Simulation summary

We ran DFT-r2SCAN on Ti at the Σ7 (321)[-111] symmetric tilt grain boundary in fcc Rh (one solute atom per 0.81 nm²) (remark: only its sign was checked against measurements; the host has moments that may be an artifact) and found that its free-surface minus interface segregation energy per solute atom (Rice-Wang, negative = embrittling), with the most stable site on either fracture surface is -0.30 eV and its segregation-induced change in ideal work of fracture per unit area, solute at its most stable site on either fracture surface is -0.06 J m⁻². We ran DFT-r2SCAN on RhAl(110) / SiO2(0001) α-quartz (O-terminated) coincidence interface containing interstitial B (one solute per 1.25 nm² of interface, lattice-matched at 10:6 surface cells with a 0° twist, mismatch strain of 0.9% and -1.1% taken up by SiO2) (remark: this method missed its lab check; an idealized interface, with no sites tried inside the SiO2; the partner has distorted; a lower structure may exist; the conductor would break within itself first; the fracture surfaces are metastable; the bare oxygen-rich face may have a lower form) and found that its change in ideal work of separation per segregant atom, Rice-Wang thermodynamic model, segregant on the RhAl fracture surface (negative if embrittling) is 0.11 eV and its segregation-induced change in W_sep per unit area (solute staying on the RhAl fracture surface) is 0.01 J m⁻². We ran DFT-PBEsol on Ag-doped Σ11 (113)[1-10] symmetric tilt grain boundary in fcc Ir (1 solute atom per 0.86 nm²) (remark: only its sign in r2SCAN was checked against measurements) and found that its free-surface minus interface segregation energy per solute atom (Rice-Wang, negative = embrittling), with the most stable site on either fracture surface is -1.60 eV. We ran DFT-PBEsol on Ni at the Σ5 symmetric tilt grain boundary on the (210) plane with [001] tilt axis in fcc Ag (1 solute atom per 0.75 nm²) (remark: only its sign in r2SCAN was checked against measurements) and found that its Rice-Wang ΔW_sep per solute, no solute migration to a better surface site after cleavage (< 0 embrittling) is 0.74 eV. When interstitial C at the coincidence interface of B20 CoSi(001) with Ti(0001) (one solute atom per 1.15 nm², matched at 6:15 surface cells, rotated by 0°, Ti strained by 3.4% and -0.5%) is calculated with DFT-r2SCAN (remark: this method missed its lab check; an idealized interface, with no sites tried inside the Ti; the partner has distorted; the host has moments that may be an artifact; the interface was relaxed in a higher electronic state; a lower, rearranged form isn't counted; the conductor would break within itself first), the Rice-Wang change in cleavage work per impurity atom (negative when embrittling), impurity left on the Ti side of the cleaved interface is 0.02 eV and the change in ideal work of separation per area, solute remaining on the Ti surface is 0.00 J m⁻². We ran DFT-r2SCAN on C at the coincidence interface of Ir(111) with Ti-terminated TiN(111) (one solute atom per 1.02 nm², matched at 16:13 surface cells, rotated by 13.9°, TiN strained by 0.8% and 0.8%) (remark: this method missed its lab check; an idealized interface, with no sites tried inside the TiN; the conductor would break within itself first) and found that its Rice-Wang change in cleavage work per impurity atom (negative when embrittling), impurity left on the Ir side of the cleaved interface is -0.18 eV and its change in ideal work of separation per area, solute remaining on the Ir surface is -0.03 J m⁻². When interfacial Zr in the Cu(111)/Ta-TaN(0001) coincidence interface (Ta-terminated TaN, WC structure type) (one solute per 0.66 nm² of interface, lattice-matched at 4:3 surface cells with a 30° twist, mismatch strain of -0.6% and -0.6% taken up by TaN) is calculated with RPBE (remark: the same calculation in r2SCAN missed its lab check; an idealized interface, with no sites tried inside the TaN; the conductor would break within itself first), the change in ideal work of separation per segregant atom, Rice-Wang thermodynamic model, segregant on the TaN fracture surface (negative if embrittling) is 0.07 eV. We ran RPBE on Mg at the Rh/TiN coincidence phase boundary with (111) planes facing each other and Ti-terminated TiN (one solute per 1.00 nm² of interface, lattice-matched at 16:13 surface cells with a 13.9° twist, mismatch strain of -0.4% and -0.4% taken up by TiN) (remark: the same calculation in r2SCAN missed its lab check; an idealized interface, with no sites tried inside the TiN; the conductor would break within itself first) and found that its change in ideal work of separation per segregant atom, Rice-Wang thermodynamic model, segregant on the TiN fracture surface (negative if embrittling) is 0.67 eV. When Hf at the coincidence interface of Cu(111) with bcc Ta(110) (one solute atom per 0.78 nm², matched at 14:10 surface cells, rotated by 10.2°, Ta strained by 3.1% and -2.7%) is calculated with DFT-PBEsol (remark: the same calculation in r2SCAN missed its lab check; an idealized interface, with no sites tried inside the Ta; the conductor would break within itself first), the Rice-Wang change in cleavage work per impurity atom (negative when embrittling), impurity left on the Ta side of the cleaved interface is 1.10 eV. When interstitial C at the coincidence interface of B20 CoSi(001) with bcc Ta(110) (area per solute 1.15 nm², surface cell ratio 6:15, relative rotation 1°, residual Ta strain 2.7% / -3.2%) is calculated with RPBE (remark: the same calculation in r2SCAN missed its lab check; an idealized interface, with no sites tried inside the Ta; the interface was relaxed in a higher electronic state; the host has moments that may be an artifact; the conductor would break within itself first), the Rice-Wang change in cleavage work per impurity atom (negative when embrittling), impurity left on the Ta side of the cleaved interface is -0.66 eV. We ran DFT-PBEsol on Al at the Cu/β-Si3N4 coincidence phase boundary, (111) plane of Cu against (0001) plane of β-Si3N4 (one solute per 0.50 nm² of interface, lattice-matched at 9:1 surface cells with a 0° twist, mismatch strain of -0.3% and -0.3% taken up by Si3N4) (remark: the same calculation in r2SCAN missed its lab check; an idealized interface, with no sites tried inside the Si3N4; the conductor would break within itself first; the fracture surfaces are metastable) and found that its Rice-Wang change in cleavage work per impurity atom (negative when embrittling), impurity left on the Cu side of the cleaved interface is 0.10 eV. When interstitial O at the coincidence interface of tetragonal MoSi2(110) with Ti-terminated TiN(111) (one solute per 0.71 nm² of interface, lattice-matched at 4:9 surface cells with a 0.1° twist, mismatch strain of 0.9% and 0.6% taken up by TiN) is calculated with RPBE (remark: the same calculation in r2SCAN missed its lab check; an idealized interface, with no sites tried inside the TiN; the conductor would break within itself first), the change in ideal work of separation per segregant atom, Rice-Wang thermodynamic model, segregant on the TiN fracture surface (negative if embrittling) is -3.02 eV. We ran DFT-PBEsol on S substituting for Sc at the Σ5 (210)[001] symmetric tilt grain boundary in L1_2-Al3Sc (1 solute atom per 1.12 nm²) (remark: not checked against measurements; a lower, rearranged form isn't counted) and found that its Rice-Wang ΔW_sep per solute, no solute migration to a better surface site after cleavage (< 0 embrittling) is -1.09 eV. We ran DFT-r2SCAN on tin at the coincidence-lattice interface between the (001) faces of Mo and TiN (one solute per 0.79 nm² of interface, lattice-matched at 8:9 surface cells with a 45° twist, mismatch strain of -0.7% and -0.7% taken up by TiN) (remark: this method missed its lab check; an idealized interface, with no sites tried inside the TiN) and found that its change in ideal work of separation per segregant atom, Rice-Wang thermodynamic model, segregant on the TiN fracture surface (negative if embrittling) is 1.23 eV and its segregation-induced change in W_sep per unit area (solute staying on the TiN fracture surface) is 0.25 J m⁻². We ran DFT-r2SCAN on interstitial B at the Si-terminated CoSi2(111)/Ti(0001) coincidence interface (area per solute 0.86 nm², surface cell ratio 7:12, relative rotation 10.9°, residual Ti strain -2.2% / -2.2%) (remark: this method missed its lab check; an idealized interface, with no sites tried inside the Ti; the partner has distorted; the fracture surfaces are metastable; the host has moments that may be an artifact; the interface was relaxed in a higher electronic state; the conductor would break within itself first) and found that its Rice-Wang change in cleavage work per impurity atom (negative when embrittling), impurity left on the Ti side of the cleaved interface is -0.06 eV and its change in ideal work of separation per area, solute remaining on the Ti surface is -0.01 J m⁻². When Cl substituting for Si at the coincidence interface of B20 CoSi(001) with Ti-terminated TiN(111) (one solute atom per 1.15 nm², matched at 6:15 surface cells, rotated by 0°, TiN strained by 1.5% and -2.4%) is calculated with DFT-PBEsol (remark: the same calculation in r2SCAN missed its lab check; an idealized interface, with no sites tried inside the TiN; the interface was relaxed in a higher electronic state; the conductor would break within itself first), the change in ideal work of separation per segregant atom, Rice-Wang thermodynamic model, segregant on the CoSi fracture surface (negative if embrittling) is -2.20 eV. We ran RPBE on Si dopant at the coincident-lattice interphase boundary between Ru(0001) and body-centred cubic Ta(110) (area per solute 0.76 nm², surface cell ratio 6:5, relative rotation 19.5°, residual Ta strain 0.2% / -1.8%) (remark: the same calculation in r2SCAN missed its lab check; an idealized interface, with no sites tried inside the Ta; the conductor would break within itself first) and found that its Rice-Wang change in cleavage work per impurity atom (negative when embrittling), impurity left on the Ru side of the cleaved interface is -0.63 eV. When Cl segregant at the Σ3 (111)[1-10] STGB in bcc Mo (1 solute atom per 0.69 nm²) is calculated with RPBE (remark: only its sign in r2SCAN was checked against measurements), the free-surface minus interface segregation energy per solute atom (Rice-Wang, negative = embrittling), with the most stable site on either fracture surface is -4.33 eV. We ran DFT-PBEsol on Cu substituting for Ni at the Σ5 (310)[001] symmetric tilt grain boundary in NiAl with the CsCl structure (1 solute atom per 0.78 nm²) (remark: not checked against measurements) and found that its free-surface minus interface segregation energy per solute atom (Rice-Wang, negative = embrittling), with the most stable site on either fracture surface is -0.50 eV. When Ru substituting for Ir at the Σ5 (310)[001] symmetric tilt grain boundary in IrAl with the CsCl structure (1 solute atom per 0.85 nm²) is calculated with DFT-PBEsol (remark: not checked against measurements), the free-surface minus interface segregation energy per solute atom (Rice-Wang, negative = embrittling), with the most stable site on either fracture surface is 0.45 eV. We ran DFT-r2SCAN on C at the [001] Σ13 (510) symmetric tilt grain boundary in fcc Cu (1 solute atom per 0.98 nm²) (remark: only its sign was checked against measurements) and found that its Rice-Wang ΔW_sep per solute, no solute migration to a better surface site after cleavage (< 0 embrittling) is -0.06 eV and its ΔW_sep per unit area, no solute redistribution after cleavage is -0.01 J m⁻². We ran DFT-PBEsol on P substituting for Co at the Σ9 (221)[1-10] symmetric tilt grain boundary in fluorite CoSi2 (1 solute atom per 1.27 nm²) (remark: not checked against measurements) and found that its free-surface minus interface segregation energy per solute atom (Rice-Wang, negative = embrittling), with the most stable site on either fracture surface is -1.68 eV. When H in an interstice of the coincidence-type interphase boundary between (110)-oriented tetragonal MoSi2 and (0001)-oriented, Ta-terminated WC-type TaN (one solute per 0.71 nm² of interface, lattice-matched at 4:9 surface cells with a 0.1° twist, mismatch strain of 2.8% and 2.5% taken up by TaN) is calculated with RPBE (remark: the same calculation in r2SCAN missed its lab check; an idealized interface, with no sites tried inside the TaN; the conductor would break within itself first), the change in ideal work of separation per segregant atom, Rice-Wang thermodynamic model, segregant on the MoSi2 fracture surface (negative if embrittling) is -0.40 eV. We ran DFT-PBEsol on W at the Mo(110)/α-quartz SiO2(0001) coincidence interface with O-terminated SiO2 (one solute per 1.19 nm² of interface, lattice-matched at 17:6 surface cells with a 4.7° twist, mismatch strain of -0.9% and -4.3% taken up by SiO2) (remark: the same calculation in r2SCAN missed its lab check; an idealized interface, with no sites tried inside the SiO2; the partner has distorted; the conductor would break within itself first; the fracture surfaces are metastable; the bare oxygen-rich face may have a lower form) and found that its Rice-Wang change in cleavage work per impurity atom (negative when embrittling), impurity left on the Mo side of the cleaved interface is 0.02 eV.